Computed values

At the r²SCAN level, an O vacancy in a stack of monoclinic HfO2(010) between TiN(001) electrodes (2.2 Å from the electrode's outer plane at interface 2, at a site bonded to 4 Hf + 1 Ti, 9.4×10¹³ per cm²) (remark: one site in one model; not checked against measurements) shows a defect formation energy at the electrode Fermi level, referenced to O₂ molecules of 6.11 eV, a scavenging energy of this site's O into the electrode onto an inner N site, the displaced N moving towards or into the interface (negative if favorable) of 6.20 eV, an E_scav(O), this site → pre-existing V_N in the electrode (negative = exothermic) of 1.54 eV and a ΔE(O: this site → nearer interface), negative if favorable of 0.23 eV.